Simulation summary

Q: What does HISS give for MgZnS2 (Pna21) (biaxially strained by -0.5% in the (001) plane)?
A: The computed smallest direct gap is 4.592 eV.

Measurements on ScN (rock-salt, Fm-3m) find a smallest direct gap of 2.1 eV.
Task: estimate the HSE06 result for h-scandium mononitride (P63/mmc).
Answer: computed smallest direct gap 2.280 eV

Task: estimate the DSH result for MgCdHgZnTe4 (Pm).
Answer: computed smallest direct gap 1.858 eV

Q: What does DD-RSH-CAM give for YSeH (P63/mmc)?
A: The computed smallest direct gap is 2.815 eV.